First-principles data

| Compound | Space group | System | measured | Method | Remark | Result |
|---|---|---|---|---|---|---|
| tetragonal In5Ag | #140 | - | - | DFT (PBEsol) | - | near-Fermi-level density of states (DOS, window half-width ≈ 0.4 eV) 0.402 states/eV per atom |
| orthorhombic Ni4Co4FeMn | #25 | - | - | hybrid DFT (HSE06) | doubtful: it relaxed to a cell whose proportions differ from the given one's by over 8% | E_form -0.1 eV/atom |
| RhPt8 | I4/mmm | - | - | DFT (LDA) | - | near-Fermi-level density of states (DOS, window half-width ≈ 0.4 eV) 1.608 states/eV per atom |
| orthorhombic Zn6TiZr5 | #65 | (010) facet, 20.7 Å thick film | - | HSE12 | doubtful: it includes the strain energy of another functional's geometry | surface formation energy 1.9 J m⁻² |
| HfPtSi2 | Pmn21 | (010) surface, 17.1 Å film | - | DFT (r2SCAN) | - | mean nearest-neighbour distance 2.525 Å; extent of the slab's atomic coordinates along the surface normal 16.15 Å; minimum interatomic distance 2.350 Å |
| Ge8S3Te5 | Pm | neutral Ge-on-S antisite (site 1 of 3), 32-atom cell, from the pure elements | - | DFT (LDA) | doubtful: it includes the strain energy of another functional's geometry | formation energy 1.7 eV |
| tetragonal Pt2Mo5Nb | #115 | - | - | DFT (PBEsol) | - | near-Fermi-level density of states (DOS, window half-width ≈ 0.4 eV) 1.049 states/eV per atom |
| tetragonal ZnPd2LaMg | #119 | (100) facet, 4.0 Å thick film | - | SOGGA | doubtful | near-Fermi-level density of states (DOS, window half-width ≈ 0.2 eV) 0.527 states/eV per atom |
| trigonal copper gallium telluride | #156 | - | CuGaTe2 (chalcopyrite, I-42d): band gap 1.24 eV | hybrid DFT (HSE06) | - | calculated bandgap 0.0 eV |
| monoclinic TiSrBaSe4 | #11 | Al on the Ti site (Al(Ti)), substitution level 1/4 | - | DFT (r2SCAN) | - | a-axis lattice constant 7.200 Å; b-axis lattice constant 6.813 Å; c lattice constant 9.042 Å; ⟨d⟩ from the doped site to its 4 NNs 2.377 Å; change in cell volume per atom -1.804 % |
| tetragonal Bi2AlIn | #122 | (110) facet, 4.6 Å thick film | - | sX-LDA | - | conduction band minimum below the vacuum level 3.8 eV |
| trigonal AuYSi | #157 | Ag on the Au site (Ag(Au)), substitution level 1/9 | - | hybrid DFT (HSE06) | - | near-Fermi-level density of states (DOS, window half-width ≈ 0.4 eV) 0.133 states/eV per atom |